First-principles data

| Formula | System | Theory | Remark | Initial-state shift in O 1s core-electron binding energy (ΔCEBE) from its perfect-crystal value, for a single atom 1.9 Å from the defect center [eV] | Initial-state shift in O 1s core-electron binding energy (ΔCEBE) from its perfect-crystal value, for a single atom 2.3 Å from the defect center [eV] | Initial-state shift in O 1s core-electron binding energy (ΔCEBE) from its perfect-crystal value, for a single atom 2.4 Å from the defect center [eV] | Initial-state shift in O 1s core-electron binding energy (ΔCEBE) from its perfect-crystal value, for a single atom 2.7 Å from the defect center [eV] | Initial-state shift in O 1s core-electron binding energy (ΔCEBE) from its perfect-crystal value, for a single atom 2.8 Å from the defect center [eV] | Initial-state O 1s core-level shift (CLS) in binding energy vs. pristine bulk, mean over 2 atoms 2.9 Å from the defect centre [eV] |
|---|---|---|---|---|---|---|---|---|---|
| baddeleyite-type HfO2 | S_{O}-Sc_{Hf} associate, charge +3, on the O site with 3 Hf at 2.04 to 2.14 Å | r²SCAN | such values missed their lab check | 2.52 | 0.68 | 0.32 | 2.95 | 0.98 | 0.50 |